[DFT (PBEsol)] SrAl2P2 (space group P63/mmc, #194): formation energy per atom = -0.72 eV atom⁻¹
[DFT (LDA)] Ba2MgCl6 (space group P-62m, #189) (remark: doubtful: it includes the strain energy of another functional's geometry): formation energy per atom = -2.43 eV atom⁻¹
[hybrid DFT (HSE06)] CaNiIn2 (space group Cmcm): formation energy per atom = -0.43 eV atom⁻¹
[WC] YCo2Si2 (space group I4/mmm, #139): formation energy per atom = -0.89 eV atom⁻¹
[BEEF-vdW] ZrSn2Te6 (space group P-31m, #162) (remark: doubtful: it relaxed to a cell whose proportions differ from the given one's by over 8%): formation energy per atom = -0.29 eV atom⁻¹
[hybrid DFT (HSE06)] Hf2GaN (space group R3m, #160): formation energy per atom = -1.15 eV atom⁻¹
[hybrid DFT (HSE06)] Na2TiCrS4 (space group P2/m): formation energy per atom = -1.40 eV atom⁻¹
[hybrid DFT (HSE06)] TaMo7 (space group Im-3m, #229) (remark: doubtful: it includes the strain energy of another functional's geometry): formation energy per atom = -0.07 eV atom⁻¹